Calculated properties

At the RPBE//r2SCAN+rVV10 level, the etch reaction 1/2 Y2O3(s) + 3 Hacnac(g) → Y(acnac)3(g) + 1.5 H2O(g) (acnac = 4-iminopent-2-en-2-olate) of bulk solid phase of Y₂O₃ (space group Ia-3) (remark: only r2SCAN+rVV10 has a lab check's verdict) shows an overall reaction energy per atom removed of 0.40 eV.
According to RPBE//r2SCAN+rVV10, the reaction Zn* + 2 F* + 2 Hdmae(g) → Zn vacancy + Zn(dmae)2(g) + 2 HF(g) (dmae = 2-dimethylaminoethoxide) at a top Zn atom (originally bonded to 5 F) on ZnF₂(110) surface (1.65 nm² slab cell) (remark: r2SCAN+rVV10 missed its lab check on which materials etch) has an overall reaction energy per atom removed of 2.15 eV.
At the r2SCAN+rVV10 level, the reaction Hf* + 4 Cl* + 4 CH3COOH(g) → Hf vacancy + Hf(CH3COO)4(g) + 4 HCl(g) at a top Hf atom (originally bonded to 4 O and 3 Cl) on Cl-terminated (-111) surface of monoclinic HfO₂ with 9.2 Cl atoms per nm² (1.31 nm² slab cell) (remark: this method missed its lab check on which materials etch; includes the strain of a crowded layer; may include a rearrangement of the surface) shows an overall reaction energy per atom removed of 0.99 eV.
At the RPBE//r2SCAN+rVV10 level, the reaction Zr* + 4 F* + H2(g) → Zr vacancy + ZrHF3(g) + HF(g) at a top Zr atom (originally bonded to 6 F) on ZrF₄ (β polymorph), (-111) surface (1.80 nm² slab cell) (remark: r2SCAN+rVV10 missed its lab check on which materials etch) shows an overall reaction energy per atom removed of 2.63 eV.